Computed values

| crystal | system | method | remark | In 1s XPS binding energy shift (initial-state approximation) referenced to the mean of all In sites in the defect-free film [eV] | initial-state ΔBE(In 1s) vs. the same atom without the defect [eV] |
|---|---|---|---|---|---|
| amorphous InZnO_x (In/Zn = 2/1) | In atom (bonded to 6 O; 3.74 Å from the defect) at an O vacancy (charge +2; the missing O was bonded to 3 In and 1 Zn; nearest metals Zn at 2.0 Å, In at 2.4 Å, In at 2.5 Å, In at 2.6 Å and In at 3.3 Å) | DFT-r2SCAN | not checked against measurements; a learned potential made the glass; without the cell's charged background, about 0.2 eV higher per unit of positive charge; with the core hole its sign may differ | 0.16 | 0.24 |
| amorphous InGaO_x (In/Ga = 3/1) | In atom (bonded to 6 O; 2.60 Å from the defect) at interstitial H (charge +1; as a hydroxyl; nearest metals In at 2.4 Å, In at 2.6 Å, In at 2.6 Å, In at 2.8 Å and In at 2.9 Å) | DFT-r2SCAN | not checked against measurements; a learned potential made the glass; without the cell's charged background, about 0.2 eV higher per unit of positive charge; with the core hole its sign may differ | 0.08 | 0.05 |
| amorphous InZnO_x (In/Zn = 1/1) | In atom (bonded to 5 O; 3.93 Å from the defect) at an O vacancy with one H 2.0 Å away (charge -1; as H on metal; the missing O was bonded to 1 In and 3 Zn; the metals nearest to the vacant site are In at 1.6 Å, Zn at 1.9 Å, Zn at 2.1 Å, Zn at 2.6 Å and Zn at 3.3 Å) | DFT-r2SCAN | not checked against measurements; a learned potential made the glass; it may ionize in a larger cell; metals trap two of the electrons, and in HSE06 such forms are almost never as stable as charge +1; without the cell's charged background, about 0.2 eV higher per unit of positive charge; with the core hole its sign may differ | 0.57 | 0.10 |
| amorphous multicomponent oxide with In, Ga and Zn cations in a mole ratio of 3:2:1 | In atom (bonded to 6 O; 3.71 Å from the defect) at interstitial H (charge -1; as H on metal; nearest metals In at 1.8 Å, In at 1.9 Å, Ga at 2.9 Å, Ga at 3.0 Å and Ga at 3.1 Å) | DFT-r2SCAN | not checked against measurements; a learned potential made the glass; usually not the lowest form at this charge; includes a lasting rearrangement of the glass; without the cell's charged background, about 0.2 eV higher per unit of positive charge; with the core hole its sign may differ | 0.18 | 0.06 |
| amorphous InGaO_x (In/Ga = 1/2) | In atom (bonded to 5 O; to 6 O without the defect; 3.47 Å from the defect) at interstitial H (charge -1; as a hydroxyl; nearest metals Ga at 2.3 Å, Ga at 2.5 Å, Ga at 2.5 Å, Ga at 2.6 Å and In at 3.0 Å) | DFT-r2SCAN | not checked against measurements; a learned potential made the glass; metals trap two of the electrons, and in HSE06 such forms are almost never as stable as charge +1; includes a lasting rearrangement of the glass; without the cell's charged background, about 0.2 eV higher per unit of positive charge; with the core hole its sign may differ | -0.01 | 0.14 |
| amorphous multicomponent oxide with In, Ga and Zn cations in a mole ratio of 10:1:1 | In atom (bonded to 6 O; 2.45 Å from the defect) at an O vacancy (charge +2; the missing O was bonded to 2 In and 1 Ga; nearest metals Ga at 2.1 Å, In at 2.4 Å, In at 2.4 Å, Zn at 2.9 Å and In at 3.5 Å) | DFT-r2SCAN | not checked against measurements; a learned potential made the glass; without the cell's charged background, about 0.2 eV higher per unit of positive charge; with the core hole its sign may differ | -0.14 | 0.14 |